* tetragonal IrRuCsAs₂ in #119: GGA-PBEsol electrical resistivity of a square nanowire 8 nm wide at room temperature 38.6 uOhm cm
* hexagonal AuLuGe in #186: GGA-PBEsol electrical resistivity of a square nanowire 8 nm wide at room temperature 139.2 uOhm cm